Computed values

PBEsol ΔSCF on r²SCAN+rVV10 geometries gives a C atom (in a molecule with no bond to the surface; bonded to N and 3 C; one of 2 alike) of intact adsorbed SiH2(NHtBu)2 on α-cristobalite SiO2(101) surface with 4.9 single silanol groups per nm² (adsorbed at a surface density of 0.61 × 10¹⁴ per cm²) (remark: not checked against measurements) a core-level C 1s binding-energy shift (relative to C bonded to N and 3 C in gaseous SiH2(NHtBu)2) of 0.31 eV.